Simulation summary

[PBE0-D3(BJ) on r²SCAN+rVV10 geometries] Si36O75H6 model of amorphous SiO2 with a 1:6 OH-to-Si ratio, one Kr atom, lowest-energy site in one cell, centered 3.48 Å from the nearest atom of the pristine glass, shortest contact Kr–O 3.50 Å (remark: not checked against measurements; the glass is a bond-switching model): incorporation energy E_inc (free-gas reference, negative means bound) = -0.36 eV
[PBEsol on r²SCAN geometries] B atom dissolved interstitially in amorphous Ta36Si14N50, relaxation started from the biggest holes in the network, averaged over sites (remark: not checked against measurements; a learned potential made the glass; the glass settled further at some sites): solution energy referenced to bulk B = -0.23 eV
[PBEsol on r²SCAN geometries] an extra Sb atom in amorphous Ti42C17N41, relaxed from the largest voids, mean over sites (remark: not checked against measurements; a learned potential made the glass): solution energy referenced to bulk Sb = 1.10 eV
[DFT (r2SCAN)] Ni1 Si1 [Pnma], zinc incorporated on the silicon sublattice (ZnSi), rich limits from the elemental reference phases or the onset of spontaneous vacancy formation, neglecting secondary compound phases (remark: not checked against measurements): defect formation energy of dissolved Zn, Ni-rich chemical potentials, bulk Zn reference = -0.49 eV, defect formation energy of dissolved Zn, Si-rich chemical potentials, bulk Zn reference = 0.46 eV
[rev-vdW-DF2 on r²SCAN+rVV10 geometries] organosilicate glass (SiCOH) with CH2 as a quarter of its bridges (modelled as Si32C16O48H32), one CH4 molecule, at one cell's lowest site, centred 2.9 Å from the nearest atom of the undisturbed glass, closest contact H to H 2.57 Å (remark: not checked against measurements; the glass is a bond-switching model): incorporation energy E_inc (free-gas reference, negative means bound) = -0.33 eV
[r²SCAN+rVV10] SiOₓ (amorphous, x = 1.5, cell formula Si44O66), one H2 molecule, lowest-energy site in one cell, centered 2.94 Å from the nearest atom of the pristine glass, shortest contact H–O 2.70 Å (remark: not checked against measurements; the glass is a bond-switching model): incorporation energy E_inc (free-gas reference, negative means bound) = -0.15 eV, vibrational zero-point contribution to the solution energy E_sol = 0.06 eV
[PBEsol on r²SCAN geometries] an extra Sn atom in amorphous Si3N4, charge +4, Fermi level at mid-gap, mean over cells' lowest sites (remark: not checked against measurements; a learned potential made the glass; charge or spin leaves the guest in some cells; an electronic state is unsure; the guest binds to a flaw of the glass in some cells): solution energy referenced to bulk Sn = 6.20 eV, E_sol vs. isolated Sn atom = 2.63 eV
[r²SCAN on r²SCAN+rVV10 geometries] methyl-terminated OSG (SiCOH) with Me/Si ≈ 0.67 (Si27C18O45H54 cell), one NH3 molecule, lowest-energy site in one cell, centered 2.11 Å from the nearest atom of the pristine glass, shortest H–H contact 2.22 Å (remark: not checked against measurements; the glass is a bond-switching model): incorporation energy E_inc (free-gas reference, negative means bound) = -0.17 eV